Simulation summary

## amorphous InGaZnO4 bearing 6.9 OH groups per square nanometer, O atom (bonded to C, and to Ga of the surface) of intact adsorbed HCOOH, at a coverage of 0.86/nm²
r2SCAN ΔSCF on r2SCAN+rVV10 geometries results
remark: its lab check passed, but had no case like this; one small patch, and a learned potential made the glass; the surface is metastable, as it has a lower form
core-level O 1s binding energy (from the vacuum level of the adsorbate-free surface, calibrated to one measured line): 537.34 eV
core-level O 1s binding-energy shift (relative to the substrate's own line): 2.79 eV
initial-state part of the O 1s shift (relative to the substrate's own line): 1.29 eV
final-state (screening) part of the O 1s shift (relative to the substrate's own line): 1.50 eV